First-principles data

ZrHfSi₂ (space group P2₁/m), in the unit cell of ZrTiSi₂ by WC → density of states within about 0.2 eV of the Fermi energy 0.237 states/eV per atom
Si₂Sb₂O (space group I4/mmm), in the unit cell of Si₂As₂O by PBE → density of states within about 0.2 eV of the Fermi energy 0.262 states/eV per atom